compound; symmetry; method; calculated band gap [eV]
Ga7AlTe2Se6; No. 156; r2SCAN+D3(BJ); 1.1